First-principles data

DFT (PBEsol) gives GaN in the flat-layer P6_3/mmc-type hexagonal structure (planarity imposed), 16.7% of cation sites occupied by Lu (epitaxially strained to the (0001) plane of the wurtzite phase at +3% biaxial strain, single Ga$_{40}$Lu$_{8}$N$_{48}$ SQS) (remark: not checked against measurements) an energy above the wurtzite film of 296.3 meV per formula unit. B3LYP-D4/C-PCM with 12 explicit outer waters gives aqueous [NbO(OH)(H2O)4]²⁺ (octahedral, singlet) an average niobium–oxo bond length of 1.728 Å, an average Nb–OH bond length of 1.898 Å, an average Nb–O distance to the coordinated water molecules of 2.168 Å, a mean number of hydrogen bonds accepted from the solute by outer-shell water molecules of 9 and a mean number of H-bonds accepted by the solute from the outer waters of 1.5.